H/Si(110) at a coverage of one H on every top-layer Si atom, etch step (*Si)(*SiH)2Si(OCH3) + HF(g) → (*Si)(*SiH)SiF(OCH3) + *SiH2 (HF breaking the Si-Si chain bond), simulation cell of 1.25 nm² / HSE06-D3(BJ)//r2SCAN+rVV10 with a CCSD(T) cluster correction (remark: r2SCAN+rVV10 missed its lab check on barriers) / energy barrier from the adsorbed reactants to the transition state: 2.15 eV / ΔE‡ measured from the separated reactants: 1.87 eV / Ea,rev: 2.08 eV
aqueous Hf-O scission with F⁻ as the etching species (Hf(OH)3-OHf(OH)3 cluster for HfO2), pathway with the entering group first bound to the metal, at 1 M etchant with 3 more explicit waters / ωB97M-V/SMD//B3LYP-D4 (remark: this method missed its lab check; the metal has fewer neighbors than in many solids, so may react far more easily than its film; the metal may hold too few waters; ωB97M-V's barriers on metals are below measured ones; forms with a further bridge, which can be much lower, were left out) / gas-phase electronic contribution to the activation free energy at 25 °C: 58.4 kJ mol⁻¹ / continuum solvation term of the activation Gibbs energy ΔG‡ at 25 °C: -5.1 kJ mol⁻¹ / zero-point correction to the Gibbs free energy barrier at 25 °C: 3.1 kJ mol⁻¹
bare Si0.5Ge0.5(100), with buckled dimers (p(2×2)), N atom (bonded to H and 2 Si, and to Si of the surface) of intact adsorbed SiMe3(NHSiMe3), coverage 0.82 per nm² / r2SCAN ΔSCF on r2SCAN+rVV10 geometries (remark: not checked against measurements; one random arrangement of the alloy) / N 1s core-level binding energy shift relative to N bonded to H and 2 Si in SiMe3(NHSiMe3) vapor: 1.38 eV / initial-state part of the N 1s shift (relative to N bonded to H and 2 Si in gaseous SiMe3(NHSiMe3)): 3.56 eV / final-state (screening) part of the N 1s shift (relative to N bonded to H and 2 Si in gaseous SiMe3(NHSiMe3)): -2.18 eV
reaction AlH(CH3)2* → AlH(CH3)* + CH3* on Al-terminated θ-CuAl2(001) precovered with 3.8 (Cp) per nm², in-plane cell area 1.83 nm² / optB88-vdW//rev-vdW-DF2 (remark: the same calculation in rev-vdW-DF2 missed its lab check on clean surfaces' barriers; the barrier may be far too high, as the path may not begin at the reactant's lowest pose; the saddle has no imaginary mode on a rigid slab; the surface itself rearranges; the layer rearranges into a higher form than its reference, and a lower one may exist; the search may have missed a lower arrangement of the layer; it binds differently on the clean surface; the clean surface's cell may differ in width) / transition-state destabilisation relative to the clean surface, both energies referenced to the gas (positive = less stable): 1.69 eV